Simulation summary

With DFT-r2SCAN, we obtain for ScRu2Si2 in No. 57 (no spin) a volume per atom of 15 Å³/atom. With DFT-r2SCAN, we obtain for Hg2SnS4 in No. 82 (remark: the crystal is unstable) an exothermicity of the O2 uptake reaction of 4.43 eV per molecule. With DFT-r2SCAN, we obtain for Ag3SI in No. 146 a net magnetic moment μ of 0.0 μB/atom. With DFT-r2SCAN, we obtain for EuPdH2 in No. 123 a net magnetic moment μ of 1.8 μB/atom.